At the r2SCAN+rVV10 level, HfVCrAl (space group F-43m) shows a largest atomic moment of 3.23 μB, a magnetisation of 0.00 T and a lead of parallel spins over the best other order of -592 meV per magnetic atom.
At the r2SCAN+U level, FeVF8 (space group P21) shows a largest atomic moment of 4.08 μB, a magnetisation of 0.00 T and a lead of parallel spins over the best other order of -89 meV per magnetic atom.
According to PBE, NpPd2Ge2 (space group I4/mmm) has a largest atomic moment of 3.73 μB, a magnetisation of 0.00 T, a size of the spin polarisation at Fermi level of 0.0 % and a lead of parallel spins over the best other order of -19 meV per magnetic atom.
According to r2SCAN+U, TiVF6 (space group R3) has a largest atomic moment of 2.09 μB, a magnetisation of 0.32 T and a lead of parallel spins over the best other order of 7 meV per magnetic atom.